First-principles data

GGA-PBEsol gives orthorhombic V6Al2C (space group Immm, orthorhombic) a formation energy per atom of -0.27 eV per atom.
r²SCAN predicts that cubic LiLuNiGe (space group F-43m, cubic) has a formation energy per atom of -0.57 eV per atom.
CHGNet 0.3.0 (machine-learned potential) predicts that K4InBrCl4 (space group Cm) (-1.2% biaxial strain in the (001) plane) has a cell volume per atom of 33.3 Å³/atom.
PBE0 gives AlGa3Te3Se (space group Cm) (+1% biaxial strain in the (001) plane) a calculated minimum direct energy gap of 1.933 eV.